Computed values

| Crystal | Symmetry | Case | Method | Remark | Isotropic ⁶⁷Zn hyperfine coupling a [MHz] | Axial ⁶⁷Zn hyperfine coupling b (A∥ = a + 2b) [MHz] |
|---|---|---|---|---|---|---|
| wurtzite ZnO | P63mc, no. 186 | complex of Mg substituting for Zn and a Zn vacancy, charge +1, spin 3/2, about Cs symmetry, nucleus: Zn with 4 O at 1.94 to 2.01 Å, 3.97 Å from the atom with the most spin, mean of 2 alike | DD-PBE0 on HSE06 geometries | the isotropic part lacks core polarization | -6.16 | -0.61 |
| InGaZnO4 | P2/m, no. 10 | complex of N substituting for O and a Zn-on-Ga antisite, Ga and Zn ordered in rows, charge +1, spin 1/2, on the O site with 2 Ga and 2 Zn at a mean 1.99 Å, about Cs symmetry, nucleus: Zn with 4 O at 1.91 to 2.01 Å, part of the defect, 3.16 Å from the atom with the most spin | PBEsol on HSE06 geometries | this charge is never the stable one; the isotropic part lacks core polarization | -0.64 | 0.10 |